an intermediate of the gas-phase ligand exchange Rh(acac)(cod) + Al(CH3)2Cl → Rh(cod)Cl + Al(acac)(CH3)2, singlet, with both the old and the new bonds; acac: acetylacetonate, cod: 1,5-cyclooctadiene by ωB97M-V//ωB97X-D3(BJ) (remark: not checked against measurements) → enthalpy at 298 K relative to the separated reactants -105.5 kJ/mol
α-cristobalite SiO$_2$(101) with 4.9 single Si-OH groups per nm², reaction O-Ni(dmamp)* + H2O → O-Ni(OH)* + Hdmamp (co-reactant's ligand exchange; following O-H* + Ni(dmamp)2 → O-Ni(dmamp)* + Hdmamp; the grafted Ni is bonded to one O and one OH of the surface; dmamp = 1-dimethylamino-2-methyl-2-propoxo), surface supercell of 1.63 nm² by rev-vdW-DF2//r2SCAN+rVV10 (remark: r2SCAN+rVV10 missed its lab check on barriers; a lower path may exist; a spin crossing wasn't calculated; the reference surface isn't in its lowest form; the reference surface relaxed to a lower form) → activation barrier (from the adsorbed state) 0.38 eV, reverse barrier (from the adsorbed products) 0.14 eV, overall barrier (largest rise from any state to a later one, desorption included) 2.12 eV
PbSnSeTe monolayer of the SnS structure type whose top side carries Sn and Se and whose bottom side carries Pb and Te, homogeneous polarization reversal with the lattice held fixed by PBEsol in Quantum ESPRESSO on VASP's geometries (remark: not checked against measurements) → switching barrier 21.24 meV per 4-atom cell
amorphous Ga-Zn-O with Ga:Zn = 1:5, O atom (bonded to 1 Ga and 3 Zn; 3.29 Å from the defect) at an O vacancy (charge +2; the missing O was bonded to 1 Ga and 2 Zn; nearest metals Zn at 2.0 Å, Zn at 2.7 Å, Ga at 2.7 Å, Zn at 2.8 Å and Zn at 3.0 Å) by HSE06 on r2SCAN geometries (remark: such values missed their lab check; a learned potential made the glass; includes a lasting rearrangement of the glass; the sign means little, as η is near 1) → quadrupole coupling C_Q of ¹⁷O 2.28 MHz
aluminium nitride, nitrogen–silicon defect pair ($\mathrm{N_{i}}$–$\mathrm{Si_{Al}}$), charge +1, spin 1/2, about Cs symmetry, nucleus: N with 1 N at 1.35 Å and 3 Al at 1.88 to 1.96 Å, 1.35 Å from the atom with the most spin by DD-PBE0 on HSE06 geometries → isotropic ¹⁴N hyperfine coupling a 8.14 MHz, axial ¹⁴N hyperfine coupling b (A∥ = a + 2b) 18.3 MHz, quadrupole coupling eQVzz/h of ¹⁴N -4.43 MHz, net spin on the atom (in its Voronoi cell) 0.325 electrons
zinc-blende boron nitride, vacancy–magnesium defect pair (VN–MgB), charge +1, spin 1/2, about C3v symmetry, nucleus: Mg with 3 N at 1.91 Å, part of the defect, 2.48 Å from the atom with the most spin by HSE06 → quadrupole coupling eQVzz/h of ²⁵Mg 4.67 MHz, field-gradient asymmetry η 0.00, net spin on the atom (in its Voronoi cell) 0.165 electrons, net s spin on the atom (in its PAW sphere) 0.021 electrons, net p spin on the atom (in its PAW sphere) 0.030 electrons, net d spin on the atom (in its PAW sphere) 0.003 electrons
water attack on the SiN_x model cluster Si(NHSiH$_3$)(NH$_2$)$_2$-NHSiH$_3$ in the aqueous phase with rupture of the Si–N bond, microsolvated by 3 additional waters, in pure water, associative channel by ωB97M-V/C-PCM//B3LYP-D4 (remark: this method missed its lab check) → Gibbs energy of the third intermediate relative to the separated reactants (adduct, 25 °C) 55.6 kJ/mol
elementary step CH$_3$CH$_2$I* → C$_2$H$_5$* + I* on F-covered Ir(111) with 11.6 preadsorbed F atoms per nm², A = 1.03 nm² by harmonic transition-state theory on optB88-vdW//rev-vdW-DF2 (remark: the same calculation in rev-vdW-DF2 missed its lab check on clean surfaces' barriers) → log10 of the forward rate constant in s⁻¹ (200 °C) 9.3, log10 of the forward rate constant in s⁻¹ (300 °C) 10.0, log10 of the forward rate constant in s⁻¹ (400 °C) 10.5, log10 of the backward rate constant in s⁻¹ (300 °C, per site at unit coverages) 1.3
polar orthorhombic (Pca21) Hf0.5Zr0.5O2 with Sc on 3.12% of the cation sites and F on 1.56% of the anion sites, stress-free, one quasi-random Zr16Hf15ScO63F cell, single domain, axis 1 the long one and 3 along the polarization as counted from fluorite by LDA (remark: not checked against measurements) → piezoelectric constant e33 -1.55 C/m², piezoelectric constant e31 -1.21 C/m², piezoelectric constant e32 -1.50 C/m², piezoelectric constant e15 -0.18 C/m², piezoelectric constant e24 0.71 C/m²
tetragonal strontium titanium trioxide [I4/mcm, #140], titanium-site chromium (CrTi), charge -1, spin 3/2, about C1 symmetry, nucleus: O with 1 Ti at 1.90 Å, 1 Cr at 1.97 Å and 3 Sr at 2.65 to 2.75 Å, 1.97 Å from the atom with the most spin, mean of 3 alike by HSE06 (remark: some of the distortion may be the host's own; its structure isn't quite that of the measured centre) → isotropic ¹⁷O hyperfine coupling a 2.98 MHz, axial ¹⁷O hyperfine coupling b (A∥ = a + 2b) 1.05 MHz, quadrupole coupling eQVzz/h of ¹⁷O -2.12 MHz, field-gradient asymmetry η 0.04, net spin on the atom (in its Voronoi cell) 0.024 electrons, net s spin on the atom (in its PAW sphere) -0.001 electrons
F-passivated Ge(111), reaction H(g) + F* → HF(g) (abstraction by a radical) at a surface Ge atom, surface supercell of 1.25 nm² by transition-state theory on HSE06-D3(BJ)//r2SCAN+rVV10 with a CCSD(T) cluster correction (remark: r2SCAN+rVV10 missed its lab check on barriers) → log10 of the rate of crossing the barrier in s⁻¹ (from the gas at 1 Torr, per free site, 300 °C) 0.9, log10 of the rate of crossing the barrier in s⁻¹ (from the gas at 1 Torr, per free site, 400 °C) 1.7, log10 of the rate of crossing the barrier in s⁻¹ (from the gas at 1 Torr, per free site, 500 °C) 2.3
tantalum(III) nitride [P$\bar{6}$m2, #187], $\mathrm{P_{i}}$ migration, P on the N site with that N atom displaced, slowest direction, along [001] by PBEsol + harmonic transition-state theory on rescaled r2SCAN geometries and vibrations (remark: not checked against measurements; the small cell strains the interstitial, raising its energy; the small cell strains the saddle, raising its energy; a lower path may have been missed; most of the impurity would be trapped at vacancies, so a measured diffusivity would be lower) → log10 of the diffusivity in m²/s (100 °C) -81.1, log10 of the diffusivity in m²/s (400 °C) -47.6, log10 of the diffusivity in m²/s (800 °C) -32.2, activation energy of diffusion (Arrhenius slope at 400 °C) 5.55 eV, log10 of the diffusion prefactor D0 in m²/s (400 °C) -6.1
amorphous In-Ga-Zn-O (In:Ga:Zn = 4:2:3), O atom (neighbours In at 2.08 Å (which has 5 O), Zn at 2.17 Å (4 O), In at 2.17 Å (5 O), In at 2.23 Å (6 O); 2.51 Å from the defect) at an O vacancy (charge 0; the missing O was bonded to 1 In, 1 Ga and 2 Zn; nearest metals Ga at 1.5 Å, Zn at 1.7 Å, Zn at 2.1 Å, In at 2.4 Å and Zn at 3.4 Å) by HSE06 on r2SCAN geometries (remark: such values missed their lab check; a learned potential made the glass; the sign means little, as η is near 1) → quadrupole coupling C_Q of ¹⁷O -2.33 MHz, field-gradient asymmetry η 0.96
beta-gallium sesquioxide, nickel interstitial ($\mathrm{Ni_{i}}$), charge state +2, 2 unpaired electrons, free-carrier scattering neglected, defect concentration 1 × 10²⁰ cm⁻³, T = 300 K, RTA by HSE06 (partly with r2SCAN force constants) + T-matrix and Boltzmann transport (remark: the same calculation in r2SCAN missed its lab check on dopants that give free carriers; the defect's scattering is probably a little low; leaves out scattering by the defect's spin or reorientation) → phonon frequency (below which 50% of the heat is carried) 1.9 THz, phonon mean free path (below which 50% of the heat is carried) 85 nm
amorphous In-Ga-Zn-O (In:Ga:Zn = 2:1:1), O atom (bonded to 2 In and 1 Zn; to 3 In and 1 Zn without the defect; 2.66 Å from the defect) at interstitial H (charge -1; as a hydroxyl; nearest metals Zn at 2.6 Å, In at 2.7 Å, In at 3.0 Å, In at 3.1 Å and In at 3.1 Å) by r²SCAN (remark: such values missed their lab check; a learned potential made the glass; metals trap two of the electrons, and in HSE06 such forms are almost never as stable as charge +1; includes a lasting rearrangement of the glass) → quadrupole coupling C_Q of ¹⁷O -3.73 MHz, field-gradient asymmetry η 0.86
one B atom on free-standing monolayer h-BN with a six-atom pore (one ring) whose 6 edge atoms are each terminated by one H, permeation TS by HSE06-D3(BJ) on r2SCAN+rVV10 geometries (remark: bonds of the sheet break open; changing places with one of the sheet's atoms may be far easier) → net spin moment 1 μB, theoretical gap between the filled and empty levels at Γ (in a periodic sheet of 72 atoms) 2.29 eV